According to ωB97M-V//r2SCAN+rVV10, the ligand transfer F* + SiCl(CH3)3 → Cl* + SiF(CH3)3, which hands Cl to a top Sc atom (originally bonded to 5 F) on ScF3(100) at its fivefold site (1.62 nm² cell) (remark: r2SCAN+rVV10 missed its lab check on barriers; a more strongly bound state lies off this path) has an effective barrier including desorption, defined as the largest rise from any state to a later state of 0.85 eV.
According to HSE06-D3(BJ)//r2SCAN+rVV10, the etch step (*Ge)GeF3 + HF(g) + HF(g) → *GeH + GeF4(g) + HF(g) (HF breaking the last Ge-Ge back bond, with a second HF as the proton's relay; once the site has reacted with 2 HF) on H-terminated Ge(111) (one H per surface Ge atom) (1.25 nm² cell) (remark: r2SCAN+rVV10 missed its lab check on barriers; a better way to the gas may need less; other bonds change too; the product probably lies well above its usual form) has an overall reaction barrier, taken as the greatest climb from any state to a later one on the energy profile including desorption of 2.39 eV.
According to rev-vdW-DF2, inward diffusion of Cl at the Si-terminated C49-TiSi2(021) surface (axes a < c < b, 1.2 Cl atoms/nm², from its most stable site on the surface to that up to 2.37 Å deep) (remark: not checked against measurements; the real surface would probably be partly covered by its own adatoms; the saddle leads to a state with a displaced host atom) has an overall energy barrier without zero-point correction of 6.52 eV, a ZPE(TS) − ZPE(IS) of 0.01 eV and a pre-exp. factor (300 °C) of 1.5e+12 s⁻¹.
At the r2SCAN+rVV10 on rescaled rev-vdW-DF2 geometries level, outward migration of atomic hydrogen at the aluminum-terminated (100) surface of NiAl (1.5 H atoms/nm², from its most stable site 2.15 to 4.3 Å deep to that up to 2.15 Å deep) (remark: not checked against measurements) shows an overall energy barrier without zero-point correction of 0.57 eV.
At the r2SCAN+rVV10 level, the etch step (*C)3Si• + F2(g) → (*C)3SiF + F(g) (the dangling bond taking F from F2) on H/4H-SiC(0001) at a coverage of one H on every surface Si site (0.98 nm² cell) (remark: this method missed its lab check on barriers; no saddle was found; on the hexagonally stacked one of this polytype's two terraces; other bonds change too; semilocal DFT tends to lower or remove radicals' barriers) shows an overall reaction barrier, taken as the greatest climb from any state to a later one on the energy profile including desorption of 2.23 eV.
At the rev-vdW-DF2 level, outward diffusion of O at the stepped Ir(211) surface (the most weakly bound atom of an adsorbed layer of 15.1 O atoms/nm² (11 per cell), with the others left on the surface, from its most stable site up to 2.15 Å deep to that on the surface) (remark: not checked against measurements) shows an overall energy barrier without zero-point correction of 2.36 eV, a ZPE(TS) − ZPE(IS) of -0.04 eV and a pre-exp. factor (300 °C) of 9.9e+12 s⁻¹.
At the HSE06-D3(BJ)//r2SCAN+rVV10 level, the reaction O-Mn(iPr-amd)* + HCOOH → O-Mn(O2CH)* + HiPr-amd (co-reactant's ligand exchange; following O-H* + Mn(iPr-amd)2 → O-Mn(iPr-amd)* + HiPr-amd; the grafted Mn is bonded to one O and one OH of the surface; iPr-amd = N,N'-diisopropylacetamidinato) on α-cristobalite SiO2(101) terminated by 4.9 non-geminal single silanol groups per nm² (1.63 nm² cell) (remark: r2SCAN+rVV10 missed its lab check on barriers; no saddle was found; the barrier from the intact adsorbed state is unknown) shows an energetic span of the reaction path, desorption included (largest rise from any state to a later one) of 1.65 eV.
At the r2SCAN+rVV10 level, the etch step *La + *OH + HF(g) → *La-F + H2O(g) (HF turning OH into H2O) on hydroxylated hexagonal La2O3(0001), with 10.0 OH per nm² (1.20 nm² cell) (remark: not checked against measurements; a better way to the gas may need less; a higher saddle may lie on the way; the saddle covers only a later part of the step; the surface has many forms, and lower ones may exist; the surface is metastable, as it has a lower form) shows an overall reaction barrier, taken as the greatest climb from any state to a later one on the energy profile including desorption of 1.04 eV.
At the ωB97M-V//r2SCAN+rVV10 level, the ligand transfer F* + HBr → Br* + HF, which hands Br to a top In atom (originally bonded to 6 F) on (01-12) InF3 (1.17 nm² cell) (remark: r2SCAN+rVV10 missed its lab check on barriers; a more strongly bound state lies off this path) shows an effective barrier including desorption, defined as the largest rise from any state to a later state of 0.53 eV.
According to BEEF-vdW on rescaled rev-vdW-DF2 geometries, outward H diffusion at stepped Rh(211) (the most weakly bound atom of an adsorbed layer of 9.9 H atoms/nm² (7 per cell), with the others left on the surface, from its most stable site 2.15 to 4.3 Å deep to that up to 2.15 Å deep) (remark: not checked against measurements) has an overall energy barrier without zero-point correction of 0.33 eV.
At the r2SCAN+rVV10 level, the etch step *In + *OH + HBr(g) → *In-Br + H2O(g) (HBr turning OH into H2O, with its Br going to In; once the site has reacted with 1 HBr) on bare a-InGaZnO4 slab (1.16 nm² cell) (remark: not checked against measurements; a higher saddle may lie on the way; one patch of a glass that a learned potential made; other bonds change too; the path doesn't form the gaseous product; the reference surface relaxed to a lower form) shows an effective barrier including desorption, defined as the largest rise from any state to a later state of 1.31 eV.
At the ωB97M-V//r2SCAN+rVV10 level, the ligand transfer F* + SiCl3(CH3) → Cl* + SiFCl2(CH3), which hands Cl to a top Zn atom (originally bonded to 5 F) on (110) ZnF2 (1.65 nm² cell) (remark: r2SCAN+rVV10 missed its lab check on barriers; a more strongly bound state lies off this path) shows an effective barrier including desorption, defined as the largest rise from any state to a later state of 0.74 eV.
According to RPBE on rescaled rev-vdW-DF2 geometries, N out-diffusion at the Al/Ru-terminated RuAl(110) surface (1.3 N atoms/nm², from its most stable site up to 2.15 Å deep to that on the surface) (remark: not checked against measurements) has an overall energy barrier without zero-point correction of 0.14 eV.
At the r2SCAN+rVV10 level, the ligand transfer F* + BCl3 → Cl* + BFCl2, which hands Cl to a top La atom (originally bonded to 9 F) on (0001) LaF3 (1.33 nm² cell) (remark: this method missed its lab check on barriers; a more strongly bound state lies off this path) shows an effective barrier including desorption, defined as the largest rise from any state to a later state of 0.56 eV.
At the BEEF-vdW on rescaled rev-vdW-DF2 geometries level, outward migration of atomic phosphorus at the silicon-terminated (10-12) surface of TaSi2 (1.0 P atoms/nm², from its most stable site up to 2.15 Å deep to that on the surface) (remark: not checked against measurements; a host atom moved far off its site; metastable, as a structure with a displaced host atom lies over 1 eV lower) shows an overall energy barrier without zero-point correction of 0.29 eV.
At the BEEF-vdW on rescaled rev-vdW-DF2 geometries level, near-surface diffusion of Cl deeper into Si/Ti-terminated Ti5Si3(0001) (2.1 Cl atoms/nm², from its most stable site on the surface to that up to 2.15 Å deep) (remark: not checked against measurements) shows an overall energy barrier without zero-point correction of 4.09 eV.
At the RPBE//r2SCAN+rVV10 level, the ligand transfer F* + AlCl(CH3)2 → Cl* + AlF(CH3)2, which hands Cl to a top Hf atom (originally bonded to 6 F) on HfF4(100) (1.52 nm² cell) (remark: r2SCAN+rVV10 missed its lab check on barriers; a higher saddle may lie on the way; a lower path may exist; a more strongly bound state lies off this path) shows an effective barrier including desorption, defined as the largest rise from any state to a later state of 0.46 eV.
According to r2SCAN+rVV10, the ligand transfer F* + Hacac → acac* + HF, which hands acac to a top Ga atom (originally bonded to 3 N and 3 F) on 3/4-ML F-covered GaN(0001) (ML = one F per top Ga) (1.40 nm² cell) (remark: this method missed its lab check on barriers; a higher saddle may lie on the way; a more strongly bound state lies off this path; other bonds change too; the barrier may be largely the molecule's release from another site; the polar slab has an unscreened field) has an effective barrier including desorption, defined as the largest rise from any state to a later state of 1.40 eV.
According to r2SCAN+rVV10 on rescaled rev-vdW-DF2 geometries, inward C transport at the spin-polarized, ferromagnetic Co(0001) surface (2.1 C atoms/nm², from its most stable site up to 2.15 Å deep to that 2.15 to 4.3 Å deep) (remark: the same calculation in rev-vdW-DF2 missed its lab check; a lower route may have been missed) has an overall energy barrier without zero-point correction of 1.91 eV.
At the r2SCAN+rVV10 level, the etch step *AlF2 + *O + HF(g) + HF(g) → *AlF2-F + *O-H + HF(g) (HF splitting its H-F bond over AlF2 and O, with a second HF as the proton's relay) on amorphous Al2O3 with 7.2 F per nm² (at a site with one Al that starts bonded to F at 1.65, F at 1.72, O at 1.79 and O at 1.82 Å, 1.11 nm² cell) (remark: not checked against measurements; a better way to the gas may need less; a higher saddle may lie on the way; a lower path may exist; one patch of a glass that a learned potential made; one site of one small amorphous model; the barrier may be largely the molecule's release from another site; the surface is metastable, as it has a lower form) shows an overall reaction barrier, taken as the greatest climb from any state to a later one on the energy profile including desorption of 1.43 eV.
At the RPBE//r2SCAN+rVV10 level, the reaction O-H* + Sn(OMe)4 → O-Sn(OMe)3* + MeOH (first ligand exchange) on (010)-oriented β-Ga2O3 with a hydroxylated surface, 5.8 terminal and 5.8 bridge-bonded OH per nm² (1.37 nm² cell) (remark: r2SCAN+rVV10 missed its lab check on barriers; a higher saddle may lie on the way; other bonds change too; the path ends above the lowest product, and the step's own rise may be far lower) shows an energetic span of the reaction path, desorption included (largest rise from any state to a later one) of 0.79 eV.
At the RPBE//r2SCAN+rVV10 level, the ligand transfer F* + NbCl5 → Cl* + NbFCl4, which hands Cl to a top Ga atom (originally bonded to 5 F) on GaF3(01-12) slab at its fivefold-coordinated site (2.01 nm² cell) (remark: r2SCAN+rVV10 missed its lab check on barriers; a lower path may exist; a more strongly bound state lies off this path; no saddle was found; the ligand ends on another atom) shows an effective barrier including desorption, defined as the largest rise from any state to a later state of 0.00 eV.
At the RPBE on rescaled rev-vdW-DF2 geometries level, O out-diffusion at the Ni/Si-terminated NiSi(010) surface (axes b < a < c, the most weakly bound atom of an adsorbed layer of 10.4 O atoms/nm² (6 per cell), with the others left on the surface, from its most stable site up to 2.15 Å deep to that on the surface) (remark: not checked against measurements; a whole plane shifted sideways, so it may depend on the slab's size; metastable, as a structure with another adatom moved lies lower) shows an overall energy barrier without zero-point correction of 1.01 eV.
At the rev-vdW-DF2 level, outward hopping of atomic S at the Nb(110) facet (1.6 S atoms/nm², from its most stable site up to 2.15 Å deep to that on the surface) (remark: not checked against measurements; a host atom moved far off its site) shows an overall energy barrier without zero-point correction of 0.21 eV, a ZPE(TS) − ZPE(IS) of -0.02 eV and a pre-exp. factor (300 °C) of 8.1e+12 s⁻¹.
At the r2SCAN+rVV10 on rescaled rev-vdW-DF2 geometries level, bulkward diffusion of N at tetragonal-phase MoSi2(110) (Mo/Si termination) (the most weakly bound atom of an adsorbed layer of 9.3 N atoms/nm² (5 per cell), with the others left on the surface, from its most stable site up to 2.15 Å deep to that 2.15 to 4.3 Å deep) (remark: not checked against measurements; the layer reconstructs the surface, and other reconstructions may be lower; a whole plane shifted sideways, so it may depend on the slab's size) shows an overall energy barrier without zero-point correction of 4.01 eV.
At the HSE06-D3(BJ)//r2SCAN+rVV10 level, the ligand transfer F* + Hhfac → hfac* + HF, which hands hfac to a top Zr atom (originally bonded to 6 F) on amorphous ZrF4 (1.39 nm² cell) (remark: r2SCAN+rVV10 missed its lab check on barriers; one site of one small amorphous model; other bonds change too; the saddle may be that of another motion) shows an effective barrier including desorption, defined as the largest rise from any state to a later state of 1.06 eV.
At the r2SCAN+rVV10 level, the etch step *PdF + *F → PdF2(g) (the Pd is an adatom, and takes F from the terrace) on Pd(111) with 1.0 F per nm² on its terrace (1.05 nm² cell) (remark: not checked against measurements; r2SCAN+rVV10's magnetism here may be an artefact; the open-shell product is less sure; the saddle may be that of another motion) shows an effective barrier including desorption, defined as the largest rise from any state to a later state of 3.54 eV.
According to RPBE on rescaled rev-vdW-DF2 geometries, near-surface diffusion of atomic H into the Ti(0001) slab (1.9 H atoms/nm², from its most stable site on the surface to that up to 2.15 Å deep) (remark: the same calculation in rev-vdW-DF2 missed its lab check; magnetic, but relaxed without spin) has an overall energy barrier without zero-point correction of 1.02 eV.
According to HSE06-D3(BJ)//r2SCAN+rVV10, the etch step *TiF + *O + HF(g) + H2O(g) → *TiF-F + *O-H + H2O(g) (HF splitting its H-F bond over TiF and O, with H2O as the proton's relay) on fluorinated rutile TiO2(110) surface with 5.2 terminal and 5.2 bridging F atoms per nm² (1.15 nm² cell) (remark: not checked against measurements; a better way to the gas may need less; a higher saddle may lie on the way; sensitive to the slab's thickness; the saddle covers only a later part of the step; the surface is metastable, as it has a lower form) has an effective barrier including desorption, defined as the largest rise from any state to a later state of 1.65 eV.
According to RPBE on rescaled rev-vdW-DF2 geometries, outward hopping of atomic B at the Ru(10-11) facet (1.5 B atoms/nm², from its most stable site 2.15 to 4.3 Å deep to that up to 2.15 Å deep) (remark: not checked against measurements) has an overall energy barrier without zero-point correction of 1.59 eV.
According to BEEF-vdW on rescaled rev-vdW-DF2 geometries, outward diffusion of F at the Si/Ti-terminated TiSi(210) surface (axes b < c < a, the most weakly bound atom of an adsorbed layer of 5.1 F atoms/nm² (5 per cell), with the others left on the surface, from its most stable site up to 2.15 Å deep to that on the surface) (remark: not checked against measurements) has an overall energy barrier without zero-point correction of 0.35 eV.
According to r2SCAN+rVV10, the ligand transfer F* + Hhfac → hfac* + HF, which hands hfac to the added Al atom (originally bonded to 5 F) on α-AlF3(01-12) with one extra AlF3 formula unit (1.92 nm² cell) (remark: this method missed its lab check on barriers; a higher saddle may lie on the way; a lower path may exist; the barrier may be largely the molecule's release from another site; the product has a lower form) has an effective barrier including desorption, defined as the largest rise from any state to a later state of 2.43 eV.